Q: What does HSE06 on r²SCAN+rVV10 geometries give for polar o-ZrO₂ with 3.12% of the cations replaced by Ca and 1.56% of the O sites left vacant as compensation (0% biaxially strained (001) film, disorder represented by a single Zr₃₁CaO₆₃ SQS, concerted polarization flip, polar and spacer layers exchanging roles) (remark: not checked against measurements)?
A: The ΔEsw (switching barrier) is 39.8 meV per formula unit.

Q: What does DFT-r2SCAN give for wz-Al₀.₆₇Sc₀.₃₃N:Mg,Hf with 2.08% Mg and 2.08% Hf as percentages of all cation sites (no applied stress, one quasirandom Al₃₀Sc₁₆HfMgN₄₈ supercell, lowest-energy route found for polarity inversion of 48 f.u., path unconstrained) (remark: not checked against measurements)?
A: The ΔEsw (switching barrier) is 72.4 meV per formula unit.

Q: What does DFT-r2SCAN give for wurtzite GaN with Y on 33.3% of the cation sites ((0001) film at -1% biaxial strain, one quasi-random Ga32Y16N48 cell, lowest unconstrained path found for polarization reversal in 48 formula units) (remark: not checked against measurements)?
A: The ΔEsw (switching barrier) is 48.8 meV per formula unit.

Q: What does DFT-r2SCAN give for polar o-phase Hf₀.₅Zr₀.₅O₂ (Pca2_1) doped with Y on 6.25% of cation sites, with 1.56% of the O sites vacant for charge compensation and a further 3.12% vacant uncompensated (cell relaxed to zero stress, single Hf₁₅Zr₁₅Y₂O₆₁ SQS, all units switched together via the tetragonal structure) (remark: not checked against measurements)?
A: The ΔEsw (switching barrier) is 42.5 meV per formula unit, the energy difference between the reversed and initial states at fixed dopant positions is 20.7 meV per formula unit and the ferroelectric polarization Ps along c, half of the total reversal 2P_s is 46.2 μC/cm2.

Q: What does HSE06 on r²SCAN+rVV10 geometries give for wurtzite GaN doped with 16.7% Sc on the cation sites ((0001) film, εxx = εyy = +3%, single SQS cell (Ga₄₀Sc₈N₄₈), lowest unconstrained switching pathway found, 48 f.u. switched) (remark: not checked against measurements)?
A: The ΔEsw (switching barrier) is 81.1 meV per formula unit.

Task: estimate the DFT (LDA) result for polar o-HfO₂ with 6.25% of the cations replaced by Fe and 1.56% of the O sites left vacant as compensation (cell relaxed to zero stress, single Hf₃₀Fe₂O₆₃ SQS, all units switched together via the tetragonal structure) (remark: not checked against measurements; the tetragonal structure is distorted).
Answer: ΔEsw (switching barrier) 54.5 meV per formula unit, energy difference between the reversed and initial states at fixed dopant positions 4.7 meV per formula unit and ferroelectric polarization Ps along c, half of the total reversal 2P_s 53.2 μC/cm2

Q: What does HSE06 on r²SCAN+rVV10 geometries give for wurtzite GaN with Gd on 33.3% of the cation sites (stress-free, one quasi-random Ga32Gd16N48 cell, uniform polarization reversal through the layered hexagonal structure) (remark: not checked against measurements)?
A: The ΔEsw (switching barrier) is 277.7 meV per formula unit.

Task: estimate the DFT-r2SCAN result for polar orthorhombic (Pca21) HfO2 with Al on 12.5% of the cation sites and compensating vacancies on 3.12% of the O sites, with the dopants filling adjacent cation planes in turn, normal to the polar phase's a axis (stress-free, Hf28Al4O62 cell, uniform polarization reversal with the polar and spacer layers swapping roles) (remark: not checked against measurements).
Answer: ΔEsw (switching barrier) 26.0 meV per formula unit, energy difference between the reversed and initial states at fixed dopant positions 21.5 meV per formula unit and ferroelectric polarization Ps along c, half of the total reversal 2P_s 33.5 μC/cm2

Q: What does DFT-PBEsol give for polar o-HfO₂ with 3.12% of the cations replaced by Sr and 1.56% of the O sites left vacant as compensation ((111) film, -1% biaxial strain, Hf₃₁SrO₆₃ SQS cell, homogeneous polarization switching via Pbcm with O crossing the cation planes) (remark: not checked against measurements)?
A: The ΔEsw (switching barrier) is 156.0 meV per formula unit, the energy difference between the reversed and initial states at fixed dopant positions is -0.5 meV per formula unit and the ferroelectric polarization Ps along c, half of the total reversal 2P_s is 64.8 μC/cm2.

Task: estimate the r²SCAN+rVV10 result for wurtzite ZnO with Sc on 4.17% of the cation sites and compensating vacancies on 2.08% of the cation sites (stress-free, one quasi-random Zn45Sc2O48 cell, lowest unconstrained path found for polarization reversal in 48 formula units) (remark: not checked against measurements).
Answer: ΔEsw (switching barrier) 53.7 meV per formula unit

Q: What does HSE06 on r²SCAN+rVV10 geometries give for wz-AlN:Mg,Ti with 25% Mg and 25% Ti as percentages of all cation sites (zero stress, one Al₂₄Mg₁₂Ti₁₂N₄₈ SQS supercell, coherent switching path through the planar layered-hexagonal structure) (remark: not checked against measurements; probably an upper bound)?
A: The ΔEsw (switching barrier) is 47.4 meV per formula unit.

Q: What does DFT-r2SCAN give for polar orthorhombic (Pca21) Hf0.5Zr0.5O2 with Ge on 3.12% of the cation sites (stress-free, one quasi-random Zr16Hf15GeO64 cell, lowest unconstrained path found for polarization reversal in 32 formula units) (remark: not checked against measurements)?
A: The ΔEsw (switching barrier) is 31.3 meV per formula unit.